DFT results

Crystal  Space group  Functional  Result
La9Pt26B10  I4mm  r²SCAN  density ρ 14.18 g/cm3; signed distance to the hull of all other phases (positive above) 43 meV atom⁻¹; atomisation energy per atom 6.37 eV/atom; electronic DOS g(EF) 0.20 per eV per atom
Mg₃Ag  #194  r²SCAN  density ρ 3.79 g/cm3; signed distance to the hull of all other phases (positive above) 20 meV atom⁻¹; atomisation energy per atom 2.11 eV/atom; electronic DOS g(EF) 0.29 per eV per atom
Cs₂BaTe₂  #164  r²SCAN+rVV10  density ρ 4.44 g/cm3; signed distance to the hull of all other phases (positive above) 111 meV atom⁻¹; atomisation energy per atom 3.25 eV/atom
SrCaTiGeO6  R3  r²SCAN  density ρ 5.14 g/cm3; signed distance to the hull of all other phases (positive above) 33 meV atom⁻¹; atomisation energy per atom 5.91 eV/atom
Zn₃Sn₂Ge₅P₆  #217  r²SCAN  density ρ 4.63 g/cm3; signed distance to the hull of all other phases (positive above) 17 meV atom⁻¹; atomisation energy per atom 3.37 eV/atom
La2Y2O5Se  P-3m1  r²SCAN  density ρ 6.03 g/cm3; signed distance to the hull of all other phases (positive above) 90 meV atom⁻¹; atomisation energy per atom 6.82 eV/atom
LaZn₃As₃  #8  r²SCAN  density ρ 5.95 g/cm3; signed distance to the hull of all other phases (positive above) 33 meV atom⁻¹; atomisation energy per atom 3.11 eV/atom; electronic DOS g(EF) 0.15 per eV per atom
Li₂Hg₃Cd₆SnTe₄Se₈  #16  r²SCAN+rVV10  density ρ 5.96 g/cm3; atomisation energy per atom 2.59 eV/atom